Calculated properties

| Crystal | Case | Method | Remark | Result |
|---|---|---|---|---|
| a free-standing (001) film of 6 cation layers cut from monoclinic (P21/c) ZrO2 | 2×1 cell, bare, doped with 1 La for Zr and 1 F for O per 54 Å² cell, dopants in the second cation layer | LDA on r2SCAN+rVV10 geometries | not checked against measurements | solution energy of lanthanum for host + hexagonal La2O3 + HF → La-doped host + monoclinic ZrO2 + H2O -1.311 eV per La; ΔE_vac(doped) − ΔE_vac(undoped) with ΔE_vac taken as dopant-side face minus far face 0.32 eV |
| unsupported (110) slab of rutile TiO2 (space group P42/mnm) containing 6 cation layers | 2×1 cell, bare, doped with 1 La for Ti and 1 interstitial H per 38 Å² cell, dopants in the middle layers | r2SCAN+rVV10 | not checked against measurements | solution energy (taking up hexagonal La2O3 and H2O and giving off rutile TiO2) 1.656 eV per La; magnitude of the dopant-induced change in the vacuum potential step across the slab 1.80 eV |
| free-standing (111) slab of polar orthorhombic (Pca21) HfO2 with 6 cation layers | polar axis c, 1×2 cell, with 2 × (OH⁻ added on the positive face and H⁺ added on the negative face), doped with 2 La for Hf and 1 O vacancy per 90 Å² cell, dopants in the outermost cation layer at the polarization's positive face | LDA on r2SCAN+rVV10 geometries | not checked against measurements | La solution energy with hexagonal La2O3 as reactant and monoclinic HfO2 as product -1.692 eV per La |
| unsupported (001) nanosheet comprising 6 cationic layers of antipolar Pbca-Hf0.5Zr0.5O2 | indexed on a 10.0 × 5.2 × 5.1 Å cell, Hf and Zr in alternate planes, bare, doped with 1 La for Hf and 1 interstitial H per 53 Å² cell, dopants in the middle layers | PBEsol on r2SCAN+rVV10 geometries | not checked against measurements; includes a rearrangement of a face | dopant formation energy with H2O and hexagonal La2O3 as sources and monoclinic HfO2 as sink 0.325 eV per La; magnitude of the dopant-induced change in the vacuum potential step across the slab 0.18 eV |